| crystal | space group | system | lab value | method | remark | result |
|---|---|---|---|---|---|---|
| AlPO4 | Cmmm | - | - | hybrid DFT (HSE06) | - | theoretical Eg^dir 5.294 eV |
| orthorhombic ordered Hg0.75Zn0.25Se0.5Te0.5 | Pmm2 | - | - | DFT-PBEsol | - | lowest optical-branch frequency at the BZ center (negative for an imaginary mode) 18.90 cm^-1; average κL at 300 K 0.852 W/m-K; lattice thermal conductivity (κxx + κyy + κzz)/3 at 300 K with one isotope per element 0.853 W/m-K |
| AgRhSe2 | R-3m | - | - | DFT-PBEsol | - | bulk modulus B0 88 GPa |
| CaF2 | Fm-3m | +1.5% uniaxial strain along [110], other dimensions held | unstrained CaF2 (Fm-3m): exciton binding energy = 1 eV (single crystal, from exciton peak to conduction band bottom, spectra accuracy about 0.6 eV, X-ray emission/quantum yield spectra); unstrained CaF2 (fluorite, Fm-3m): refractive index = 1.43 (at 1000 nm) | HSE06+BSE | - | lowest direct exciton binding energy 1.320 eV; lowest dipole-allowed exciton energy 8.240 eV; n(589 nm) with excitonic effects 1.571 |
| B20 RhGe | P213 | - | - | DFT (r2SCAN) | doubtful: the average over energy may be far from the value at the Fermi level itself, and can even change the other way | density of states within about 0.2 eV of the Fermi energy 0.247 states/eV per atom |
| tetragonal TiHfN2S | I4mm | - | - | PET-OMAD-S (machine-learned potential) | - | C44 4.48 GPa; ν (Hill average) 0.415 |
| tetragonal WTa5 | P4/mmm | - | - | SevenNet-l3i5 (machine-learned potential) | without LO-TO splitting | ω_max(Γ) 170 cm^-1 |
| rhombohedral ordered Cd0.75Hg0.25Te | R3m | - | - | hybrid DFT (HSE06) | - | density 6.157 g cm⁻³; mean nearest-neighbor separation 2.841 Å; lattice constant a 4.642 Å; lattice constant c 45.45 Å; ⟨d⟩ from the Te site to its 4 NNs 2.842 Å |
| monoclinic SrSe2 | C2/c | - | - | DFT-PBEsol | - | lowest optical-branch frequency at the BZ center (negative for an imaginary mode) 56.62 cm^-1; average κL at 300 K 1.605 W/m-K; lattice thermal conductivity (κxx + κyy + κzz)/3 at 300 K with one isotope per element 1.615 W/m-K |
| triclinic I8BrCl3 | P1 | - | - | rVV10 | - | average nearest-neighbor distance around Cl (CN = 2) 2.668 Å |
| MgYRhCu | F-43m | - | - | DFT (r2SCAN) | - | electron-phonon coupling constant λ 0.755; electron mean free path (EMFP) at 300 K 3.737 nm |
| monoclinic Y2C3N6 | C2/m | under biaxial strain of -4.5% in the (001) plane, other dimensions fixed | - | hybrid DFT (HSE06) | - | mean nearest-neighbor separation 1.405 Å; shortest C nearest-neighbour distance 1.195 Å; first-shell C bond distance (max.) 1.232 Å |
| tetragonal NiPdGe | P4/nmm | under uniaxial strain of -0.5% in the [001] direction | - | SevenNet-l3i5 (machine-learned potential) | - | E_strained − E_unstrained 0.149 meV atom⁻¹; tension-positive uniaxial stress -0.702 GPa |
| tetragonal AlNiCo2 | P4/mmm | - | - | DFT (r2SCAN) | - | volume 11.3 Å3/atom |
| rhombohedral VCu3S3Te | R3m | - | - | hybrid DFT (HSE06) | - | volume 21.7 Å3/atom |
| tetragonal Cu2MgO4 | I41/a | - | - | DFT-PBEsol | - | lowest optical-branch frequency at the BZ center (negative for an imaginary mode) 137.1 cm^-1; average κL at 300 K 6.459 W/m-K; κL (⊥ c, 300 K) 6.606 W/m-K; κL along the c axis at 300 K 6.163 W/m-K; lattice thermal conductivity (κxx + κyy + κzz)/3 at 300 K with one isotope per element 6.516 W/m-K |
| tetragonal CuYSi | P4/nmm | - | - | r2SCAN+rVV10 | - | density of states within about 0.2 eV of the Fermi energy 0.333 states/eV per atom |
| triclinic GaKF3 | P-1 | - | - | DFT (r2SCAN) | - | density 3.198 g cm⁻³; mean nearest-neighbor separation 1.992 Å; lattice constant a 4.432 Å; b 6.398 Å; lattice constant c 6.583 Å; average nearest-neighbor distance around K (CN = 8) 2.773 Å |
| cubic NbCuF6 | Fm-3m | - | - | DFT-PBEsol | - | effective mass of electrons 3.45 mₑ |
| monoclinic CuYCaS3 | C2/m | - | - | DFT-PBEsol | without LO-TO splitting | ω_max(Γ) 308 cm^-1 |
| tetragonal Ni2KSe2 | I4/mmm | under 4 GPa pressure | - | DFT-PBEsol | - | density of states within about 0.2 eV of the Fermi energy 0.993 states/eV per atom; Drude ħω_p (rms average over x, y and z) 3.500 eV; basal-plane Drude plasma energy ħω_p 3.855 eV; c-axis unscreened plasma energy 2.652 eV; directionally averaged resistivity–mean free path product 12.58 10⁻¹⁶ Ω m²; basal-plane resistivity scaling figure of merit (ρ0λ) 9.944 10⁻¹⁶ Ω m² |
| rhombohedral Al4HgAs4Se | R3m | - | - | DFT-PBEsol | - | direction-averaged hole mass mh (harmonic mean) 0.239 mₑ |
| triclinic SbP3O4F4 | P1 | - | - | DFT (LDA) | - | theoretical bandgap energy 3.09 eV |
| Cs2HSeI | P21/m | - | - | DFT-PBEsol | without LO-TO splitting | ω_max(Γ) 2292 cm^-1 |